First-principles data

crystal & method & remark & result \\
\hline
La0.5Y0.5ScO3/Ba0.5Sr0.5Zr0.25Ti0.75O3 on Ba0.5Sr0.5Zr0.25Ti0.75O3(001) & a dielectric-dependent hybrid + SOC & this method failed a lab check: barrier for electrons & conduction band offset (second layer relative to the first layer) -2.641 eV \\
In0.3125Ga0.6875As0.25P0.75/GaAs0.5P0.5 on GaAs(001) & HSE06 + SOC & - & conduction band offset (second layer relative to the first layer) 0.154 eV; valence band offset (first layer relative to the second layer) -0.152 eV; calculated band gap of the first layer 1.732 eV; calculated band gap of the second layer 1.734 eV \\